Simulation summary

H interstitial near the nitrided SiO2/4H-SiC interface on the polar (0001) and (000-1) faces, 1.0 Å into the 4H-SiC from interface 1, the Si face, (0001), of 4H-SiC against nitrided SiO2, bonded to 1 C + 1 Si at charge +1, bonded to 2 Si at charge -1 by hybrid DFT (HSE06) (remark: one site in one model; a metastable level; this method missed its lab check) → E(+1/0) − EV in terms of the 4H-SiC valence band edge 2.22 eV, EC − E(+1/0) for 4H-SiC 0.91 eV, thermodynamic transition level ε(+1/0) relative to the valence band maximum of amorphous SiO2 4.77 eV, (+1/0) charge transition level below the CBM of amorphous SiO2 2.70 eV